First-principles data

Compound	Symmetry	Case	Theory	Energy of substitution [eV]
MnCo2Al	Fm-3m	Fe substituting for Mn, 1 in 8	DFT-r2SCAN	-0.15